compound & system & method & remark & segregation energy from the ninth atomic layer to the second atomic layer, negative if favorable [eV] & segregation energy from the ninth atomic layer to the third atomic layer (between the dimer rows), negative if favorable [eV] & segregation energy L9 → L4 (between dimer rows), negative if segregation is favoured [eV] & segregation energy from the ninth atomic layer to the fourth atomic layer (under a dimer row), negative if favorable [eV] & E$_{seg}$ (9th → 6th atomic layer), negative when favorable [eV] \\
\hline
clean Si(001)-2×1 surface, top layer P & neutral Sb atom on Si's site, 2.36 nm² cell & HSE06-D3(BJ)//r2SCAN+rVV10 & r2SCAN+rVV10 missed its lab check; a carrier lies partly on the slab's underside; a state is metallic, and so sensitive to the k-mesh; its electronic state is in doubt & -0.53 & -0.37 & -0.28 & -0.02 & -0.11 \\